DFT results

Crystal & Functional & Remark & Result \\
\hline
Al$_{0.5625}$Ga$_{0.4375}$As$_{0.0625}$Sb$_{0.9375}$/AlGaSb (31.25% Al), (001) orientation, at the in-plane lattice constant of AlAs$_{0.0625}$Sb$_{0.9375}$ & HSE06+SOC & - & electron barrier from the first layer into the second layer -0.163 eV; hole barrier from the first layer into the second layer -0.131 eV; computed bandgap of the first layer 1.243 eV; computed bandgap of the second layer 0.949 eV \\
a-Hf$_{0.9}$Nd$_{0.1}$O$_{1.95}$/GaN insulator-semiconductor interface & r2SCAN with hybrid band edges & a learned potential made the glass; 4f levels left out & hole tunneling barrier 1.132 eV \\
Cd(0001)/CaMoO$_{4}$(001) stack & r2SCAN+rVV10 & - & interface distance d$_{int}$ 2.67 Å \\
Pm$\bar{3}$m HfRu(110)/R$\bar{3}$m B$_{6}$As(10$\bar{1}$1) stack & r2SCAN+rVV10 & - & shortest distance across the interface 2.25 Å; dipole-induced potential shift at the interface -0.61 eV \\